Simulation summary

According to PBEsol, half-Heusler TbNiSb (F-43m) has a minimum optical phonon frequency ω_min at the Γ point (imaginary modes negative) of 163.1 cm⁻¹.
According to PBE, zinc-blende InN (under biaxial strain of -1.5% in the (001) plane) has a minimum optical phonon frequency ω_min at the Γ point (imaginary modes negative) of 434.5 cm⁻¹.
According to PET-OMat-S+D3(BJ) (machine-learned potential), tetragonal PbTiO3 (P4mm) (-1.6% uniaxial deformation along [110]) has a minimum optical phonon frequency ω_min at the Γ point (imaginary modes negative) of 98.81 cm⁻¹.
According to CHGNet 0.3.0 (machine-learned potential), A15 Nb3Sb ((001) biaxial strain, ε∥ = -3.6%, ε⊥ = 0) has a minimum optical phonon frequency ω_min at the Γ point (imaginary modes negative) of 88.73 cm⁻¹.
According to MACE-MPA-0 (machine-learned potential), ordered Hf0.5Ti0.5Se2 (P-4m2) has a minimum optical phonon frequency ω_min at the Γ point (imaginary modes negative) of -53.59 cm⁻¹.
At the MACE-MPA-0 (machine-learned potential) level, Ba4PbZr5O15 (P4/mmm) shows a minimum optical phonon frequency ω_min at the Γ point (imaginary modes negative) of -93.33 cm⁻¹.
According to r²SCAN, AgAl3 (P4/mmm) has a minimum optical phonon frequency ω_min at the Γ point (imaginary modes negative) of 76.77 cm⁻¹.
At the PBE level, GaF3 (R-3c) (on the lattice of AlF3) shows a minimum optical phonon frequency ω_min at the Γ point (imaginary modes negative) of 154.4 cm⁻¹, an average ε∞ of 2.350, a n_avg (long-wavelength limit, mean over directions) of 1.533 and a signed birefringence (nε − nω) of -0.009. In experiments on unstrained GaF3 (R-3c), the refractive index is 1.457 (at 589 nm, only one index listed).